First-principles data

the reaction Ta(cyclo[CCHCHCHCH])* → Ta* + cyclo[CCHCHCHCH]* on Si-terminated TaSi2(10-12) / optB88-vdW//rev-vdW-DF2 (remark: the same calculation in rev-vdW-DF2 missed its lab check) / E_TS − E_IS, with the adsorbed reactant as initial state 2.98 eV
Rh(111)-mediated conversion of Rh(acac)(CO)* to Rh(CO)* and acac*, acac: acetylacetonate / optB88-vdW//rev-vdW-DF2 (remark: the same calculation in rev-vdW-DF2 missed its lab check) / E_TS − E_IS, with the adsorbed reactant as initial state 0.94 eV
CH₃NC(CH₃)NCH* → CH₃NC(CH₃)NC* + H* on Al/Rh-terminated RhAl(110) / rev-vdW-DF2 (remark: this method missed its lab check) / E_TS − E_IS, with the adsorbed reactant as initial state 0.96 eV
elementary step CH₃CH₂OH* + * → CH₃CH₂O* + H* on Mo(110) / rev-vdW-DF2 (remark: this method missed its lab check) / E_TS − E_IS, with the adsorbed reactant as initial state 0.24 eV / transition-state level on the energy profile, with the gas-phase reactant as zero -0.69 eV
the reaction MoI* → Mo* + I* on Si-terminated hexagonal MoSi2(10-11) / r2SCAN+rVV10//rev-vdW-DF2 (remark: the same calculation in rev-vdW-DF2 missed its lab check; the surface itself rearranges; the saddle is mainly another motion than the bond's breaking) / E_TS − E_IS, with the adsorbed reactant as initial state 1.10 eV
elementary step CH₂NH* + * → CH₂N* + H* on Co(0001) / r2SCAN+rVV10//rev-vdW-DF2 (remark: the same calculation in rev-vdW-DF2 missed its lab check) / E_TS − E_IS, with the adsorbed reactant as initial state 0.88 eV / transition-state level on the energy profile, with the gas-phase reactant as zero -0.82 eV
formation of SiH₂N(C(CH₃)(NCH(CH₃)₂))(CH(CH₃)₂)* and H* from SiH₃N(C(CH₃)(NCH(CH₃)₂))(CH(CH₃)₂)* on the CoSi₂(111) surface terminated by Si atoms / rev-vdW-DF2 (remark: this method missed its lab check) / E_TS − E_IS, with the adsorbed reactant as initial state 0.46 eV / transition-state level on the energy profile, with the gas-phase reactant as zero -0.51 eV
the reaction AlCl3F* → AlCl2F* + Cl* on Al-terminated Al3Ta(110) / RPBE//rev-vdW-DF2 / E_TS − E_IS, with the adsorbed reactant as initial state 0.00 eV
AlClI₂* → AlI₂* + Cl* on Al/Ni-terminated NiAl(110) / RPBE//rev-vdW-DF2 (remark: a pose with a barely broken bond is lower) / E_TS − E_IS, with the adsorbed reactant as initial state 0.41 eV
Mo(NH₂)F₃(ad) → Mo(NH)F₃(ad) + H(ad) on β-Mo₂N(001) (Mo/N-terminated) / rev-vdW-DF2 (remark: this method missed its lab check; the program warned about an electronic state) / E_TS − E_IS, with the adsorbed reactant as initial state 1.12 eV
elementary step Ti(C₆H₆)₂* + * → Ti(C₆H₆)* + C₆H₆* on Si-terminated TiSi₂(111) in the C54 phase / r2SCAN+rVV10//rev-vdW-DF2 (remark: the same calculation in rev-vdW-DF2 missed its lab check; the saddle is mainly another motion than the bond's breaking) / E_TS − E_IS, with the adsorbed reactant as initial state 0.65 eV / transition-state level on the energy profile, with the gas-phase reactant as zero -0.51 eV
dissociation of adsorbed SiH₂I₂ into SiH₂I* and I* on Si-terminated t-WSi₂(112) (tetragonal) / RPBE//rev-vdW-DF2 (remark: the reactant is unbound in this method, so this means little) / E_TS − E_IS, with the adsorbed reactant as initial state 0.33 eV
the reaction cyclo[CH2CH2CHCHCH]* → CpH* + H* on Al-terminated θ-CuAl2(001) / optB88-vdW//rev-vdW-DF2 (remark: the same calculation in rev-vdW-DF2 missed its lab check) / E_TS − E_IS, with the adsorbed reactant as initial state 1.11 eV
reaction Ir(cyclo[CCH2CH2CHCHCH2CH2CH])* → Ir* + cyclo[CCH2CH2CHCHCH2CH2CH]* on Si-terminated IrSi(011) (axes b < a < c) / optB88-vdW//rev-vdW-DF2 (remark: the same calculation in rev-vdW-DF2 missed its lab check; only an estimate, as no saddle converged) / E_TS − E_IS, with the adsorbed reactant as initial state 1.59 eV
CH₂N(a) → HCN(a) + H(a) on the Si-terminated (110) face of Mo₅Si₃ / r2SCAN+rVV10//rev-vdW-DF2 (remark: the same calculation in rev-vdW-DF2 missed its lab check; the barrier may be too low, as DFT didn't follow the whole path) / E_TS − E_IS, with the adsorbed reactant as initial state 1.15 eV
the reaction SiH(CH3)2* → SiHCH3* + CH3* on W(110) / r2SCAN+rVV10//rev-vdW-DF2 (remark: the same calculation in rev-vdW-DF2 missed its lab check) / E_TS − E_IS, with the adsorbed reactant as initial state 0.29 eV
the reaction SiHOCH(CH2N(CH3)2)(CH3)* → dmap* + SiH* on Ni/Si-terminated NiSi(010) (axes b < a < c), dmap: 1-dimethylamino-2-propoxide / r2SCAN+rVV10//rev-vdW-DF2 (remark: the same calculation in rev-vdW-DF2 missed its lab check) / E_TS − E_IS, with the adsorbed reactant as initial state 0.06 eV
reaction Ru(C6H6)(chd)* → Ru(chd)* + C6H6* on Ru(0001) precovered with 3.8 NH per nm², 1.59 nm² cell, chd: 1,3-cyclohexadiene / r2SCAN+rVV10//rev-vdW-DF2 (remark: the same calculation in rev-vdW-DF2 missed its lab check on clean surfaces' barriers; the path may rise further; only an estimate, as no saddle converged) / E_TS − E_IS, with the adsorbed reactant as initial state 1.02 eV
surface reaction SiBr₃CH₃_ads → SiBr₃_ads + CH₃_ads on NbSi₂(101̄2), Si termination / RPBE//rev-vdW-DF2 (remark: only an estimate, as no saddle converged; further bonds break past the saddle; the reactant is unbound in this method, so this means little) / E_TS − E_IS, with the adsorbed reactant as initial state 1.82 eV
reaction dmap* → CH3N(CH2)CH2CH(CH3)O* + H* on Ni(111), dmap: 1-dimethylamino-2-propoxide / RPBE//rev-vdW-DF2 / E_TS − E_IS, with the adsorbed reactant as initial state 1.08 eV
IrH(PF₃)* → IrH* + PF₃* on Al/Ir-terminated IrAl(110) / RPBE//rev-vdW-DF2 (remark: only an estimate, as no saddle converged) / E_TS − E_IS, with the adsorbed reactant as initial state 1.29 eV
the reaction CH3Cl* → CH3* + Cl* on Si-terminated NiSi2(111) / rev-vdW-DF2 (remark: this method missed its lab check) / E_TS − E_IS, with the adsorbed reactant as initial state 0.83 eV / transition-state level on the energy profile, with the gas-phase reactant as zero 0.57 eV
Ir(CH₂CHCH₂)(CO)₃* dissociation into Ir(CH₂CHCH₂)(CO)₂* and CO* on Ir(111) / rev-vdW-DF2 (remark: this method missed its lab check; a bond is so stretched that an adsorbate may be little more than its pieces; a ligand is bound by another atom than usual; it probably has a faster way to split) / E_TS − E_IS, with the adsorbed reactant as initial state 0.07 eV
the reaction Ta(HI)NI* → TaNI* + HI* on N-terminated ε-TaN(10-11) / r2SCAN+rVV10//rev-vdW-DF2 (remark: the same calculation in rev-vdW-DF2 missed its lab check) / E_TS − E_IS, with the adsorbed reactant as initial state 0.50 eV
Ti(CH₃)Cl₃* → TiCl₃* + CH₃* on N/Ti-terminated TiN(100) / RPBE//rev-vdW-DF2 / E_TS − E_IS, with the adsorbed reactant as initial state 1.47 eV / transition-state level on the energy profile, with the gas-phase reactant as zero -0.16 eV
reaction cyclo[CCHCHCHCHCH]* → cyclo[CCCHCHCHCH]* + H* on Si-terminated TiSi(210) (axes b < c < a) / optB88-vdW//rev-vdW-DF2 (remark: the same calculation in rev-vdW-DF2 missed its lab check) / E_TS − E_IS, with the adsorbed reactant as initial state 1.01 eV
the reaction SiHN(C(CH3)(NCH3))(CH3)* → Me-amd* + SiH* on Co/Si-terminated CoSi(100), Me-amd: N,N'-dimethylacetamidinate / RPBE//rev-vdW-DF2 / E_TS − E_IS, with the adsorbed reactant as initial state 0.04 eV
reaction cyclo[CH2CH2CHCHCH]* → CpH* + H* on Si-terminated MnP-type RhSi(011) (axes b < a < c) / rev-vdW-DF2 (remark: this method missed its lab check) / E_TS − E_IS, with the adsorbed reactant as initial state 0.86 eV
elementary step AlH₂Cl* → AlHCl* + H* on the Al-terminated (110) surface of γ-TiAl / optB88-vdW//rev-vdW-DF2 (remark: the same calculation in rev-vdW-DF2 missed its lab check; a bond is so stretched that an adsorbate may be little more than its pieces) / E_TS − E_IS, with the adsorbed reactant as initial state 0.16 eV
reaction CHC* → CH* + C* on Si-terminated HfSi(210) (axes b < c < a) / rev-vdW-DF2 (remark: this method missed its lab check; the surface itself rearranges) / E_TS − E_IS, with the adsorbed reactant as initial state 1.55 eV
the reaction CH3CHCH* → CH2CHCH* + H* on Cu(111) / RPBE//rev-vdW-DF2 / E_TS − E_IS, with the adsorbed reactant as initial state 1.42 eV
the reaction CCN* → CN* + C* on Ni-terminated δ-Ni2Si(100) (axes b < a < c) / rev-vdW-DF2 (remark: this method missed its lab check) / E_TS − E_IS, with the adsorbed reactant as initial state 1.04 eV